First-principles data

NbMo2CrN2 [P4mm]
functional: HSE06
remark: doubtful
net magnetization: 0.33 Bohr magnetons per atom

Ti₅NbAl₆ [Immm]
functional: PET-OMat-S (machine-learned potential)
volume per atom: 16.3 Å3/atom

Hf₃CrAl₃Ge₂ [P31m], neutral Hf self-interstitial, 27-atom host supercell
functional: r²SCAN
near-Fermi-level density of states (DOS, window half-width ≈ 0.4 eV): 0.533 states/eV per atom

Sc7Ge2Te2 [Imm2]
functional: PBEsol
near-Fermi-level density of states (DOS, window half-width ≈ 0.4 eV): 1.023 states/eV per atom

YFeF₆ [Fm3̄m]
functional: LDA+U
largest atomic spin magnetic moment: 4.351 Bohr magnetons

CaMnIrGe₂ [I4̄m2], (100)-oriented surface, 6.0 Å thin film
functional: LDA
remark: doubtful: it includes the strain energy of another functional's geometry
surface energy: 1.81 J/m2

Pt₂AuAg₈ [C2/m], (100)-oriented surface, 21.0 Å thin film
functional: PET-OMat-S (machine-learned potential)
surface energy: 1.34 J/m2

PbSnTe₂ [R3m], (112̄0)-oriented surface, 4.4 Å thin film
functional: HSE06
computed bandgap: 1.30 eV

FeMnAl₂ [P4/mmm], neutral Fe-site vacancy, 32 atoms per supercell, pure elements as reference
functional: PET-OMat-S (machine-learned potential)
E_f: 0.98 eV

Ga₇N₃Sb₃As [P1]
functional: r²SCAN
energy of mixing ΔE_mix (reference states: Ga₇N₃As₄ and Ga₇N₃Sb₄, both in space group R3): 13.53 meV per atom

Ta₄Rh₃ [P6/mmm], neutral interstitial N atom, 28-atom cell, Ta-rich growth conditions
functional: PBEsol
E_f: -0.81 eV

VFeMo₆B₈ [Cm]
functional: PET-OMat-S (machine-learned potential)
volume per atom: 10.0 Å3/atom

Sn₃Ge₄Si₅ [Cm], In substitutional on Sn (next to 2 Ge, 1 Si and 1 Sn), 1/6 substitution
functional: r²SCAN
lattice parameter along the a axis: 21.43 Å
length of lattice vector b: 4.019 Å
unit-cell edge length c: 6.765 Å
mean dopant–neighbour distance over the 4 closest atoms: 2.648 Å
relative variation of the volume per atom: -0.307 %

Ga₂AlP₂Sb [Imm2], (100)-oriented surface, 8.0 Å thin film
functional: r²SCAN
E_vac − E_VBM: 5.44 eV

Ti₃Sn [Pm3̄m], Fe substitutional on Ti, 1/24 substitution
functional: HSE06
near-Fermi-level density of states (DOS, window half-width ≈ 0.4 eV): 0.487 states/eV per atom
spin polarization around the Fermi energy: -2.81 %
total spin moment ms of the cell: 5.572 Bohr magnetons
largest atomic spin magnetic moment: 3.198 Bohr magnetons

TiPdSi [Pnma], (010)-oriented surface, 5.6 Å thin film
functional: r²SCAN
surface energy: 2.34 J/m2